{"formula": "rhombohedral GeSc₂Te₄", "sg": "R3m, rhombohedral", "case": "shear strain of +4.5% between the [1-100] and [0001] directions", "xc": "rev-vdW-DF2", "avg. NN distance rNN [angstrom]": 2.841, "minimum first-shell coordination distance d_min of Ge [angstrom]": 2.783, "longest Ge bond length in the first coordination shell [angstrom]": 2.790}